First-principles data

Q: What does transition-state theory with Eckart tunneling on r²SCAN-D4//ωB97X-D3(BJ) give for the gas-phase conversion of SiCl(CH3)3 to SiCl(CH3)2(OCH3) via protonolysis by CH3OH with release of CH4 (remark: the same calculation in ωB97M-V missed its lab check on rates)?
A: The common logarithm of the high-pressure limiting rate coefficient in cm³ molecule⁻¹ s⁻¹ at 100 °C is -34.8, the common logarithm of the high-pressure limiting rate coefficient in cm³ molecule⁻¹ s⁻¹ at 200 °C is -30.6, the common logarithm of the high-pressure limiting rate coefficient in cm³ molecule⁻¹ s⁻¹ at 300 °C is -27.7 and the common logarithm of the high-pressure limiting rate coefficient in cm³ molecule⁻¹ s⁻¹ at 400 °C is -25.7.